Calculated properties

TaSi2 thermal ALD recipe (pulse 1: TaCp(CO)4, pulse 2: SiH3Cl, substrate: Si-terminated TaSi2(10-12)), doses: 10 Pa for 2 s then 100 Pa for 10 s, with 5 s purges by a mean-field microkinetic model on RPBE//rev-vdW-DF2 (worse than guessing on published processes) (remark: this model missed its lab check; the model has no sink for the precursor's carbon, so any that stays limits growth; saturation is unsure, as dense layers rebuild the surface; no growth of TaSi2; that may be false, as this functional puts deposition too far uphill) => net Si growth per cycle at 400 °C 0.00 atoms/nm², net Ta growth per cycle at 400 °C 0.00 atoms/nm²
thermal ALD of TiSi2 on Si-terminated C54-TiSi2(111) from Ti(CH3CH(CH3)O)4, then SiH3CH3, doses: 10 Pa for 2 s then 100 Pa for 10 s, with 5 s purges by a mean-field microkinetic model on RPBE//rev-vdW-DF2 (worse than guessing on published processes) (remark: this model missed its lab check; the model has no sink for the precursor's carbon, so any that stays limits growth; saturation is unsure, as dense layers rebuild the surface; no growth of TiSi2, with solid C favoured; that may be false, as this functional puts deposition too far uphill; not yet steady) => net Si growth per cycle at 100 °C 0.016 atoms/nm², net Ti growth per cycle at 100 °C 0.00 atoms/nm²
thermal ALD of WSi2 on Si-terminated tetragonal WSi2(112) using WBr5, SiH4 and H2 in sequence, doses: 10 Pa for 2 s then 100 Pa for 10 s then 100 Pa for 10 s, with 5 s purges by a mean-field microkinetic model on optB88-vdW//rev-vdW-DF2 (worse than guessing on published processes) (remark: this model missed its lab check; growth from the precursor alone may be false; some by-products' volatility is assumed; saturation is unsure, as dense layers rebuild the surface; self-limited growth; the amount may depend on the film's assumed reach) => net Si growth per cycle at 300 °C 3.4 atoms/nm², net W growth per cycle at 300 °C 1.7 atoms/nm²